DFT results

compound  system  functional  remark  log10 of the uptake rate on W(110) over that on Si3N4 (150 °C)  log10 of the uptake rate on W(110) over that on Si3N4 (250 °C)
W(110) (bare) against a-Si3N4 terminated by NH2 at 4.3 per nm² and NH at 4.3 per nm²  initial uptake of Mo(CO)6 after the inhibitor trichloro(propyl)silane (100 Pa; a layer with a one-molecule gap in each cell wherever it stays), P_prec = 10 Pa  transition-state theory on rev-vdW-DF2//r2SCAN+rVV10 (no better than guessing on published processes)  this method missed its lab check on sticking probabilities; first steps on ideal surfaces, not a film's selectivity; one patch of a glass that a learned potential made; the slab has a lower form; this approach missed its lab check on selectivity; uptake on Si3N4 may be too low; uptake on W(110) is rough  24.1  20.4